DFT results

rock-salt HfC
functional: PBEsol
formation energy: -0.99 eV atom⁻¹
expt.: formation enthalpy = -209.7 kJ/mol (fcc)

double perovskite Sr₂MgWO₆ [I4/m, no. 87], gap: HSE06, wavelength: 532, thickness: 500
functional: an independent-particle absorption spectrum (r2SCAN, shifted to HSE06's gap)
theoretical blueshift of the optical absorption onset from the electronic band gap: 0.24 eV
refractive index at a wavelength of 532 nm: 2.10
refractive-index anisotropy at 532 nm: 0.008

Ni₂Mn₃O₈ [C2/m, no. 12], temperature: 300, mass of: Mn, mass: 72.6
functional: Boltzmann equation in r2SCAN+U, with Mn's mass set to 72.6
remark: without scattering by spins
κ_ph along b (300 K, Peierls–Boltzmann equation, r²SCAN+U, mass substitution on one element): 33.46 W/mK
c-axis lattice thermal conductivity at room temperature from the Boltzmann transport equation in r2SCAN+U with the atomic mass of one element modified: 33.37 W/mK

γ-Ti3O5 [C2/c]
functional: r2SCAN+U with the gap of HSE06, with independent particles
extinction coefficient k of the film at 365 nm: 0.22
Re(ñ) of the film at 365 nm: 2.09

Y₄Bi₃Te [I4/mmm, no. 139]
functional: r2SCAN+rVV10
theoretical E_g: 0.00 eV

SrWN3 [P21/c], (100) surface
functional: r2SCAN+rVV10
γ_surf: 0.68 J m⁻²

Sc₂RuZn₃ [R3̄m, no. 166], (101̄1) slab
functional: r2SCAN
γ_surf: 1.59 J m⁻²

V₂Cr₂C₃ [Cmcm, no. 63]
functional: r2SCAN
largest site-resolved magnetic moment: 1.47 Bohr magnetons
magnetization: 0.00 T
absolute value of the spin polarization at E_F: 0.00 %

Th₂C [R3̄m, no. 166]
functional: r2SCAN
formation energy: -0.26 eV atom⁻¹

KZr2Te4 [R-3m]
functional: optB86b-vdW
formation energy: -0.96 eV atom⁻¹

Zr3N4 [Pnma]
functional: HSE06, on the structure from r2SCAN+rVV10
HSE06 electronic dielectric constant: 8.73

KCuZnTe₂ [I4̄m2, no. 119]
functional: r2SCAN+rVV10
crystallographic density D_x: 5.28 g/cc
decomposition energy (negative if stable): 34 meV atom⁻¹
cohesive energy per atom: 2.95 eV atom⁻¹
expt.: KCuZnTe2 (tetragonal, I4/mmm): density = 5.172 g/cm³ (X-ray density)